Relaxed structures from a DFT study of interstitial O near the interface of amorphous Al2O3 on amorphous InGaZn4O7

They can include metastable forms and reference structures, such as a clean host or a free molecule. Learned potentials proposed many of the starting structures, and made any amorphous part.

A periodic cell (Al104Ga22In22O311Zn88), relaxed in HSE06:
547
Lattice="11 11 0 -11 11 0 0 0 25.5228" pbc="T T T"
Zn 3.56 4.388 0.032
Al -7.388 12.34 0.022
Al 3.617 12.342 0.031
Zn 3.563 15.386 0.042
Zn 0.553 1.343 0.18
O -2.444 7.756 0.17
Zn 0.556 12.338 0.179
O -5.493 14.881 0.153
O 5.512 14.885 0.168
O -2.442 18.759 0.158
Al -0.315 4.588 0.321
Zn 2.23 6.98 0.347
Zn 5.07 8.64 0.345
Al -0.323 15.587 0.32
Zn -0.488 7.906 0.418
Zn -5.915 8.62 0.361
Zn 2.234 17.968 0.362
Zn -0.49 18.911 0.428
O 7 9.732 0.549
Ga -4.367 11.483 0.484
Ga 6.643 11.499 0.49
O -4.008 9.716 0.566
In -3.428 5.824 0.662
In -3.456 16.822 0.654
O -7.803 8.834 0.766
O 3.183 8.844 0.756
O 2.973 5.614 1.404
O -4.993 7.193 1.42
O 5.974 7.214 1.388
Zn -2.378 13.261 1.394
Zn 8.618 13.296 1.407
O 2.989 16.607 1.428
O -7.045 12.846 1.68
O 3.962 12.853 1.689
O -0.567 1.553 1.822
O -0.559 12.546 1.823
O -3.233 14.929 2.017
O -3.228 3.986 2.056
O -0.138 4.48 2.104
O 0.85 7.606 2.083
In -3.261 8.452 2.112
In 7.736 8.451 2.084
O -4.136 12.338 2.091
O 6.873 12.366 2.093
O -0.149 15.473 2.111
O 0.865 18.598 2.1
In -5.288 14.171 2.25
In 5.722 14.195 2.267
Zn 4.442 6.52 2.353
Zn 4.459 17.514 2.382
O -2.473 17.55 2.532
Zn 1.353 5.706 2.56
O -2.341 6.594 2.557
Zn -8.627 8.894 2.61
Zn 2.35 8.904 2.597
Zn 1.352 16.702 2.575
Zn -0.274 10.892 2.807
Zn 10.733 10.892 2.789
O -1.452 20.351 2.904
O -1.474 9.368 2.95
O -9.313 10.674 3.034
O 1.686 10.691 3.039
Ga -7.943 11.949 3.041
Zn 0.33 2.799 3.147
Ga 3.066 11.958 3.051
Zn 0.35 13.774 3.158
O 4.82 4.836 3.254
O 4.87 15.87 3.319
Zn -0.521 7.698 3.532
In -2.064 4.827 3.637
O -7.209 7.904 3.625
O 3.775 7.915 3.593
O -4.048 9.569 3.648
O 6.963 9.611 3.598
In -2.026 15.769 3.55
Zn -0.469 18.738 3.58
O 2.172 2.439 3.777
O -6.587 10.993 3.818
O 4.414 11.016 3.846
Zn -4.675 11.621 3.835
O 2.195 13.451 3.793
Zn 6.326 11.647 3.852
O 1.951 5.466 4.434
Zn 5.282 8.945 4.402
Zn -5.742 8.965 4.444
O -5.488 13.514 4.367
O 5.586 13.534 4.362
O 1.954 16.464 4.445
In 3.419 3.85 4.627
Ga -2.357 10.009 4.601
Ga 8.646 9.999 4.555
In 3.426 14.873 4.65
O -0.786 3.41 4.68
O -0.772 14.364 4.689
Zn -5.242 5.723 4.843
O 10.28 11.14 4.781
O -0.725 11.161 4.791
Zn -5.286 16.691 4.753
O 0.917 8.385 4.855
O -1.033 17.251 4.9
O 0.942 19.386 4.891
O -1.044 6.313 5.025
Zn 2.606 7.322 5.064
O -3.461 15.974 5.124
Zn 2.614 18.303 5.096
Zn -9.963 10.343 5.231
Zn 1.012 10.326 5.227
O -3.419 5.022 5.285
O 6.304 7.366 5.4
O -3.332 11.423 5.357
O 7.692 11.394 5.371
O -4.651 7.375 5.572
Ga -2.9 17.836 5.596
O -2.039 19.537 5.628
In 0.384 4.845 5.734
Zn 4.277 11.463 5.732
Zn -6.686 11.559 5.685
In 0.371 15.844 5.739
O -2.074 8.632 5.789
Ga -2.873 6.865 5.911
Zn -1.561 12.58 5.92
Zn 9.422 12.509 5.956
O 4.64 4.64 6.062
O 4.648 15.635 6.09
O 5.103 9.723 6.188
O -5.967 9.76 6.212
O 2.421 11.242 6.209
O -8.537 11.297 6.16
In -4.54 14.244 6.161
In 6.457 14.221 6.186
In -0.25 7.945 6.592
In -0.233 19.013 6.642
O 1.811 3.608 6.673
O 1.809 14.603 6.677
O 3.242 7.735 6.835
Zn -4.377 10.799 6.906
Zn 6.638 10.791 6.915
O 3.268 18.721 6.86
Zn 1.531 1.683 7.015
O -5.588 12.473 7.038
O 5.385 12.454 7.029
Zn 1.526 12.679 7.038
O -2.794 13.503 7.124
Zn -5.645 8.133 7.236
Zn 5.365 8.101 7.196
O 8.196 13.45 7.156
O 0.565 6.173 7.421
Zn -8.111 9.634 7.377
Zn 2.788 9.593 7.443
O 0.571 17.173 7.409
O -2.669 17.546 7.447
O 0.826 20.567 7.431
O 0.743 9.495 7.466
O -0.28 1.494 7.599
O -0.293 12.504 7.606
O -2.264 6.907 7.732
Zn 4.672 5.118 7.951
Zn 4.691 16.124 7.976
O -1.763 18.449 8.105
Zn 2.344 6.801 8.239
O -4.764 15.036 8.193
O 6.256 15.034 8.198
Zn 2.329 17.821 8.263
O -4.238 9.629 8.432
Ga 1.966 3.846 8.531
O -5.383 6.755 8.548
O 6.723 9.669 8.468
Zn -1.295 13.91 8.545
Ga 1.979 14.861 8.531
Zn -1.291 2.876 8.551
O 5.54 6.768 8.554
Zn 0.041 10.853 8.64
Zn -6.751 12.215 8.581
Zn 4.239 12.209 8.576
Zn 0.116 21.861 8.66
Zn -3.688 5.634 8.835
Zn -4.002 13.36 8.774
Zn 7 13.359 8.806
O -7.132 10.33 8.924
O 3.815 10.333 8.931
O -8.43 13.141 8.906
O 2.572 13.148 8.905
Zn -3.746 16.598 8.907
Zn -0.748 5.738 8.958
O 3.113 5.129 9.12
In -2.66 8.521 9.133
O 3.129 16.143 9.126
Zn -0.671 16.765 9.066
O 0.394 4.021 9.429
O -2.207 4.484 9.351
O -2.174 15.517 9.378
In 8.202 8.747 9.529
O 0.427 15.027 9.46
O -1.489 10.137 9.689
O 9.61 10.229 9.758
O 2.378 7.746 9.867
O -5.299 12.417 9.937
O 2.385 18.757 9.895
O 5.7 12.396 9.961
Zn -5.278 10.259 10.087
Zn 5.649 10.292 10.088
O -2.438 13.059 10.062
O 8.563 13.071 10.103
O -0.532 7.137 10.275
O -9.786 11.001 10.291
O 1.171 10.981 10.255
O -3.444 7.11 10.42
Zn -5.451 7.293 10.407
Zn 5.481 7.284 10.403
O -0.443 18.045 10.481
O -3.484 18.058 10.481
In -8.116 9.645 10.685
In 2.838 9.629 10.696
Ga -2.418 11.393 10.819
Ga 8.636 11.433 10.878
In -8.818 12.723 11.003
In 2.139 12.708 10.981
Ga -2.574 3.71 11.118
Ga 1.106 7.268 11.071
Ga -2.558 14.678 11.114
Zn 3.476 5.113 11.233
O -6.212 8.861 11.248
O 7.323 10.216 11.231
Zn 3.506 16.108 11.236
Ga 1.194 18.286 11.182
O 4.771 8.88 11.253
Zn 0.412 4.406 11.394
Zn -0.214 9.974 11.397
O -3.803 10.4 11.365
Ga -5.569 13.478 11.402
Ga 5.412 13.487 11.406
O -4.377 14.907 11.362
O 6.607 14.909 11.366
Zn 0.433 15.438 11.43
O -7.269 14.198 11.518
O 3.715 14.187 11.512
Zn -0.146 21.034 11.467
Zn -2.003 6.975 11.734
O -7.478 11.34 11.823
O 3.478 11.329 11.823
Zn -1.981 17.914 11.782
O -1.391 4.95 11.858
O -1.388 15.888 11.904
O -6.035 6.16 11.955
O 4.939 6.156 11.962
O 1.205 8.821 12.046
O 1.715 5.776 12.059
O 1.782 16.762 12.12
O 1.267 19.869 12.107
O 0.744 2.67 12.177
O -1.183 11.448 12.155
O 0.751 13.675 12.181
O 9.794 11.445 12.271
O -1.581 8.668 12.658
O -1.566 19.656 12.666
Zn -4.523 5.311 12.796
Zn -4.519 16.314 12.778
O -2.543 2.647 12.893
O -2.536 13.615 12.897
Zn -6.257 7.87 12.986
Zn 4.737 7.867 12.989
Zn -3.246 9.599 13.029
Zn 7.782 9.579 13.044
O -5.35 12.641 13.14
O 5.653 12.608 13.121
Ga -0.798 12.985 13.132
Ga -0.8 2.03 13.184
Al -6.855 11.543 13.427
Al 4.121 11.538 13.421
O -2.997 6.249 13.625
O -2.987 17.241 13.633
Zn 0.035 8.59 13.7
Zn 0.039 19.581 13.725
Zn -1.326 5.309 13.81
Zn -1.329 16.275 13.845
O 3.014 7.543 13.891
O 3.035 18.539 13.914
Al 2.018 6.079 14.042
O -4.646 8.34 14.112
O 6.355 8.339 14.101
Ga -3.873 13.428 14.127
Ga 7.118 13.422 14.121
Zn -6.675 14.27 14.081
Zn 4.316 14.259 14.095
Al 2.047 17.069 14.067
Zn 1.6 2.687 14.164
O 2.731 4.435 14.241
O 0.232 6.677 14.241
Zn 1.578 13.687 14.168
O -6.76 9.995 14.347
O 4.234 9.99 14.341
O -7.782 12.668 14.3
O 3.208 12.666 14.301
O -4.805 15.077 14.344
O 6.182 15.062 14.345
O 2.739 15.421 14.275
O 0.255 17.669 14.263
O -0.485 3.737 14.402
O 0.208 12.242 14.424
O -0.458 14.724 14.425
O 0.221 1.272 14.459
O -3.778 10.648 14.62
O 7.222 10.647 14.601
O 1.248 9.634 14.854
O 1.252 20.641 14.874
Al -3.43 7.325 14.985
Al -8.13 8.934 14.964
Al 2.863 8.927 14.957
Al -3.434 18.321 14.986
Al -5.198 9.769 15.263
Al 5.799 9.77 15.255
Al -10.623 11.013 15.585
Al 0.373 11.006 15.572
O -3.198 12.894 15.783
O 7.804 12.887 15.77
O -1.957 7.831 15.854
O -1.972 18.835 15.858
O 4.343 5.691 16.016
O 1.828 6.014 15.997
O -1.282 10.427 15.97
O 9.721 10.425 15.963
Al -2.869 11.187 15.995
Al 8.132 11.18 15.984
O 4.354 16.682 16.028
O 1.854 17.013 16.027
Al -0.236 3.779 16.117
Al 0.195 6.715 16.066
Al -0.226 14.774 16.137
Al -5.104 15.781 16.062
Al 5.901 15.775 16.067
Al 0.222 17.705 16.083
Al 2.967 4.44 16.155
O -4.184 6.375 16.236
O 4.599 14.24 16.178
O -6.403 14.251 16.168
Al 2.981 15.42 16.175
O -4.205 17.383 16.23
O 1.496 3.264 16.267
O 1.502 14.255 16.285
O -0.893 5.425 16.59
O -7.811 8.421 16.607
O 3.185 8.418 16.599
O -5.664 11.166 16.564
O 5.34 11.165 16.556
O -0.879 16.425 16.606
O -4.634 8.901 16.706
O 6.366 8.903 16.698
O -3.6 4.156 16.977
Al -1.268 8.969 16.975
O -3.596 15.167 16.981
Al -1.267 19.966 16.973
O 0.332 8.194 17.074
O 0.907 11.545 17.075
O -10.104 11.55 17.094
Al -6.158 12.786 17.116
Al 4.845 12.777 17.124
O 0.333 19.191 17.079
O -1.149 2.882 17.25
O -1.15 13.882 17.265
Al 3.505 6.493 17.409
Al 3.498 17.488 17.409
Al 1.619 2.01 17.543
Al -2.454 5.372 17.54
Al -3.038 13.544 17.534
Al 7.966 13.538 17.527
Al 1.621 12.999 17.554
Al -2.437 16.363 17.556
O -3.262 11.01 17.735
O 7.741 11.009 17.726
Al -4.588 7.458 17.799
Al 6.418 7.455 17.79
Al 1.923 8.654 17.836
Al 1.925 19.651 17.842
O 3.067 4.729 17.938
O -7.714 12.535 17.943
Al -4.918 10.247 17.983
Al 6.087 10.243 17.976
O 3.29 12.528 17.951
O 3.078 15.719 17.954
O -4.831 13.345 18.209
O 6.174 13.336 18.212
O -5.988 6.567 18.443
O 5.017 6.564 18.438
O -3.227 6.597 18.569
O 2.413 7.196 18.626
O -3.221 17.595 18.564
O 2.41 18.19 18.631
O -1.517 9.433 18.673
O -1.515 20.433 18.67
O -8.781 10.034 18.846
O 2.216 10.035 18.844
O 1.092 2.951 18.933
O 1.093 13.938 18.946
Al -0.805 3.078 19.102
O -1.836 4.579 19.095
O -5.018 8.822 19.081
O 5.986 8.819 19.074
O -2.217 12.901 19.097
O 8.791 12.899 19.087
Al -0.806 14.071 19.116
O -1.832 15.576 19.11
Al -2.064 11.14 19.242
Al 8.944 11.14 19.237
O -5.913 11.135 19.326
O 5.092 11.131 19.321
Al -7.672 11.341 19.252
Al 3.332 11.334 19.256
Al 2.508 4.191 19.493
Al 2.51 15.184 19.507
Al -5.264 14.098 19.723
Al 5.739 14.097 19.722
O -4.555 4.692 20.053
O 1.131 5.297 20.07
Al -2.825 5.627 20.148
Al -5.817 5.929 20.078
Al 5.185 5.932 20.076
Al -0.998 8.506 20.065
O -7.06 14.106 20.104
O 3.945 14.101 20.114
O -4.554 15.693 20.054
O 1.131 16.293 20.077
Al -0.998 19.507 20.064
O 0.728 8.413 20.15
Al -2.827 16.629 20.153
O 0.728 19.412 20.151
Al 2.023 6.959 20.332
O -0.329 11.255 20.262
O 10.672 11.252 20.262
Al 2.022 17.956 20.338
Al -9.823 10.146 20.423
Al 1.175 10.148 20.422
O -1.674 7 20.462
O -1.676 18.002 20.463
O 3.566 5.574 20.633
Al -5.96 8.637 20.567
Al 5.045 8.64 20.563
O -3.248 10.804 20.556
O 7.759 10.807 20.552
O 3.566 16.57 20.641
O -8.558 11.422 20.788
O 2.445 11.418 20.79
O -0.476 3.03 20.94
Al -4.897 11.342 20.865
Al 6.109 11.342 20.857
O -7.687 8.324 20.976
O 3.317 8.329 20.971
O -0.477 14.027 20.952
O -5.1 13.067 21.146
O 5.91 13.066 21.146
O -5.149 7.152 21.189
O 5.853 7.155 21.185
Al 0.563 4.361 21.418
Al 0.561 15.361 21.427
O -1.484 9.188 21.644
O 5.296 9.986 21.65
O -1.481 20.188 21.643
Al -0.258 1.429 21.663
O -5.709 9.981 21.654
Al -0.257 12.423 21.671
Al -6.748 13.627 21.843
Al 4.269 13.626 21.849
O 2.18 3.76 22.034
O -2.634 5.547 22.017
O 2.178 14.764 22.043
O -2.633 16.551 22.02
O 1.834 6.637 22.131
O 1.833 17.636 22.139
Al -1.978 7.293 22.184
Al -2.598 10.484 22.223
Al 8.409 10.489 22.221
Al -1.975 18.298 22.186
O -10.056 10.077 22.358
O 0.939 10.082 22.357
Al 3.277 5.331 22.501
O -1.768 12.122 22.522
O 9.233 12.131 22.518
Al 3.277 16.328 22.509
Al -8.657 11.319 22.578
Al 2.346 11.321 22.579
Al -8.022 8.059 22.744
Al 2.979 8.063 22.738
O -7.047 12.145 22.768
O 3.959 12.146 22.768
O -6.294 15.076 22.812
O 4.71 15.074 22.823
O 1.062 1.619 22.925
O 1.066 12.619 22.931
O -0.222 4.816 22.953
O -3.371 7.925 23.005
O 7.629 7.932 23.003
O -4.17 11.32 22.978
O 6.837 11.322 22.983
O -0.223 15.818 22.962
Al -5.028 7.208 23.078
Al 5.972 7.214 23.075
O -6.79 6.816 23.16
O 4.209 6.82 23.155
Al -2.052 4.586 23.335
O -0.568 7.491 23.262
Al -2.054 15.589 23.338
O -0.565 18.492 23.265
Al -0.392 9.306 23.36
Al -5.94 10.556 23.375
Al 5.065 10.563 23.374
O -3.449 14.378 23.395
O 7.55 14.38 23.397
Al -0.387 20.306 23.364
O -7.747 9.84 23.476
O 3.253 9.845 23.47
Al -3.109 12.657 23.534
Al 7.896 12.66 23.538
Al 0.815 6.356 23.641
Al 0.816 17.356 23.651
Al 1.639 3.267 23.76
Al 1.642 14.267 23.768
O -2.046 9.94 23.888
O 8.963 9.947 23.884
Al -4.966 15.213 23.993
Al 6.038 15.215 24.005
O 2.271 5.087 24.075
O -5.25 8.86 24.079
O 5.747 8.867 24.07
O 2.273 16.087 24.087
O -4.466 5.875 24.213
O 1.931 7.87 24.2
O -4.469 16.873 24.202
O 1.938 18.862 24.214
Al -3.306 8.879 24.547
Al 7.698 8.89 24.541
O -7.997 13.732 24.756
O 3.007 13.733 24.763
Al -8.885 9.565 24.993
Al 2.109 9.572 24.983
O 0.384 3.165 25.083
O -1.929 4.745 25.115
O 0.29 9.536 25.068
O -5.961 11.403 25.067
O 5.045 11.409 25.071
O 0.385 14.165 25.09
O -1.933 15.752 25.114
O 0.296 20.53 25.074
O -2.995 12.453 25.254
O 8.014 12.475 25.26
O 0.339 6.155 25.407
O 0.341 17.155 25.421
O -8.833 11.315 25.484
O 2.171 11.319 25.482
